Simulation summary

When Sn on Ga's site next to interstitial H in wurtzite GaN (P63mc) (charge +1, spin 1/2, about Cs symmetry, nucleus: Sn with 3 N at 2.07 to 2.08 Å, part of the defect and with the most spin) is calculated with hybrid DFT (HSE06) (remark: this charge is never the stable one), the net unpaired spin inside the atomic Voronoi polyhedron is 0.393 electrons, the l = 0 projected spin population in the atom's PAW sphere is 0.228 electrons, the net p-electron spin within the atom's projector augmented-wave sphere is 0.146 electrons, the integrated d spin density inside the atomic PAW sphere is 0.001 electrons and the Nf↑ − Nf↓ in the atom's PAW sphere is 0.014 electrons. When the reaction Hf* + 4 F* + DME(g) → Hf vacancy + HfF4(DME)(g) (DME = 1,2-dimethoxyethane) at a top Hf atom (originally bonded to 6 F) on HfF4(100) (1.52 nm² cell) is calculated with HSE06-D3(BJ)//r2SCAN+rVV10 (remark: not checked against measurements), the overall ΔE per removed atom is 1.98 eV.